First-principles data

1. Al3BaMg [#119]: DFT-r2SCAN perceptual lightness L* 79, a* (CIELAB colour) 2, CIELAB b* -4, C* (CIELAB color) 4